Computed values

| Compound | Space group | Case | Theory | Remark | Result |
|---|---|---|---|---|---|
| ordered Zr₀.₂₅Ti₀.₇₅O₂ | C222, orthorhombic | -1.5% isotropic strain within the (010) plane | GFN1-xTB (tight binding) | - | volume 10.8 Å³/atom |
| In₂GaAl₂As₅ | R3m, rhombohedral | -3% biaxial strain in (11-20), no Poisson relaxation | CHGNet 0.3.0 (machine-learned potential) | - | energy relative to the unstrained cell 15.48 meV/atom; mean in-plane stress, positive in tension -3.489 GPa |
| PbZnS₂ | P-6m2, hexagonal | - | LDA | - | volume 25.2 Å³/atom |
| silver plumbite (Ag₂PbO₂) | C2/c, monoclinic | +1.5% isotropic strain within the (001) plane | PBE | - | longest distance from Pb to its first shell of neighbours 2.488 Å; strain normal to the (001) plane -1.375 % |
| CuAu-I ordered In₀.₅Ga₀.₅As | P-4m2, tetragonal | - | SevenNet-l3i5+D3(BJ) (machine-learned potential) | - | lowest optical phonon at the zone centre (negative if imaginary) 65.02 cm⁻¹ |
| ordered GeS₁.₇₅Se₀.₂₅ | P3m1, trigonal | +3% isotropic strain within the (0001) plane | PBE+D3 | - | volume 21.0 Å³/atom |
| AlGaNSb | Pc, monoclinic | under uniaxial strain of +1.5% in the [001] direction | PBE | - | calculated band gap 0.00 eV |
| Y2InN3 | I4/mmm | - | PBEsol | - | bulk modulus 168 GPa |
| BaCaTi2O6 | P4/mmm | +1.5% biaxial strain in the (001) plane, other dimensions held | PBEsol | - | electron effective mass 0.57 m_e |
| Co5CuSn2 | Pmm2 | - | PET-OMat-S (machine-learned potential) | without LO-TO splitting | highest zone-center phonon 245 cm-1 |
| ordered Ge₀.₂₅Si₀.₇₅ | P-4m2, tetragonal | +1% isotropic strain within the (100) plane | PBEsol | - | lowest optical phonon at the zone centre (negative if imaginary) 118.5 cm⁻¹ |
| PtWSe₄ | P2/m, monoclinic | - | vdW-DF-cx | - | density of states within about 0.2 eV of the Fermi level 0.553 states/eV per atom |